First-principles data

transition-state theory on rev-vdW-DF2//r²SCAN+rVV10 predicts that the reaction [C7H5O2]* + HfCl4 → Cl* + [C7H5O2]HfCl3* at a full inhibitor layer of benzoic acid (bound by PhCOOH + OH* → C7H5O2* + H2O; 5.0 per nm²) on amorphous HfO2 with 6.7 OH/nm² (supercell area 1.19 nm², p_gas = 10 Pa) (remark: not checked against measurements; from a constrained structure, not a true saddle; one patch of a glass that a learned potential made; with estimated vibrations) has an activation energy of the reaction from the adsorbed state, from the local Arrhenius slope at 250 °C of 3.71 eV, a decadic logarithm of the rate coefficient in s⁻¹ for reaction out of the adsorbed state at 250 °C of -24.3 and a log10 of the reactive uptake coefficient at 250 °C of -38.2.

transition-state theory on optB88-vdW//r²SCAN+rVV10 predicts that the reaction [C6H5N]H* + MoOCl4 → [C6H5N]MoCl4(OH)* at a full inhibitor layer of aniline (bound by aniline → C6H6N* + ½ H2; 2.7 per nm²) on clean W(110) surface (supercell area 1.48 nm², p_gas = 10 Pa) (remark: not checked against measurements; with estimated vibrations) has an activation energy of the reaction from the adsorbed state, from the local Arrhenius slope at 400 °C of 1.02 eV, a decadic logarithm of the rate coefficient in s⁻¹ for reaction out of the adsorbed state at 400 °C of 5.6, a log10 of the back-reaction rate constant in s⁻¹ at 400 °C of 10.7 and a base-10 logarithm of the per-site forward rate in s⁻¹ at 400 °C, assuming no reverse reaction of 4.1.

transition-state theory on optB88-vdW//r²SCAN+rVV10 predicts that the reaction [C5H9O2]* + Mo(CO)6 → [C5H9O2]Mo(CO)5* + CO at a full inhibitor layer of pivalic acid (bound by tBuCOOH → C5H9O2* + ½ H2; 3.9 per nm²) on pristine (100) surface of TiN (supercell area 1.78 nm², p_gas = 10 Pa) (remark: not checked against measurements; from a constrained structure, not a true saddle; its electronic state is in doubt; the reference layer relaxed to a lower form; with estimated vibrations) has an activation energy of the reaction from the adsorbed state, from the local Arrhenius slope at 250 °C of 5.61 eV and a decadic logarithm of the rate coefficient in s⁻¹ for reaction out of the adsorbed state at 250 °C of -43.5.

transition-state theory on optB88-vdW//r²SCAN+rVV10 gives the reaction MoO2(acac)2 → C10H13MoO6* + H* (by C-H scission; MoO2(acac)2 = bis(acetylacetonato)dioxomolybdenum) on bare Cu(111) (1.48 nm² cell, gas at 10 Pa) (remark: r2SCAN+rVV10 missed its lab check on sticking probabilities; from a constrained structure, not a true saddle; with estimated vibrations) an activation energy of the reaction from the adsorbed state, from the local Arrhenius slope at 250 °C of 0.93 eV, a decadic logarithm of the rate coefficient in s⁻¹ for reaction out of the adsorbed state at 250 °C of 2.5, a log10 of the back-reaction rate constant in s⁻¹ at 250 °C of 5.9 and a log10 of the reactive uptake coefficient at 250 °C of -1.7.

transition-state theory on r²SCAN+rVV10 gives the reaction O-H* + HfCl4 → O-HfCl3* + HCl at a full inhibitor layer of (tert-butyl)(dimethylamino)dimethylsilane (bound by SiMe2(tBu)(NMe2) + H* → SiC6H15* + C2H7N; 2.1 per nm²) on amorphous SiO2 with 4.1 OH/nm² (supercell area 1.45 nm², p_gas = 10 Pa) (remark: not checked against measurements; one patch of a glass that a learned potential made; the slab has a lower form; with estimated vibrations) an activation energy of the reaction from the adsorbed state, from the local Arrhenius slope at 250 °C of 0.82 eV, a log10 of the forward prefactor in s⁻¹ at 250 °C, with the adsorbed state as the initial state of 13.1, a decadic logarithm of the rate coefficient in s⁻¹ for reaction out of the adsorbed state at 250 °C of 5.2, a log10 of the back-reaction rate constant in s⁻¹ at 250 °C of 11.3 and a log10 of the reactive uptake coefficient at 250 °C of -5.0.